{"formula": "a-InGaZnO4", "case": "In atom (bonded to 5 O; 3.38 Å from the defect) at an O vacancy (charge +2; the missing O was bonded to 1 Ga and 2 Zn; nearest metals Zn at 1.9 Å, Ga at 2.1 Å, Zn at 2.6 Å, Zn at 2.8 Å and Zn at 3.3 Å)", "xc": "r2SCAN meta-GGA", "remark": "not checked against measurements; a learned potential made the glass; without the cell's charged background, about 0.2 eV higher per unit of positive charge; with the core hole its sign may differ", "initial-state In 1s binding-energy shift (relative to its element's mean in the defect-free film) [eV]": -0.10, "initial-state In 1s binding-energy shift (relative to the same atom without the defect) [eV]": -0.02}